Computed values

At the GGA-PBEsol level, RuBi6O12 (ruthenium bismuth oxide) (space group #148) shows a net moment of 0.09 μB per atom. At the GGA-PBEsol level, intermetallic NbSn (space group #166) shows a density of states within about 0.2 eV of the Fermi level of 0.844 states/eV per atom, a mean Fermi velocity of 4.693 10⁵ m/s and an energy relative to the I4/mmm structure of 116.8 meV/atom.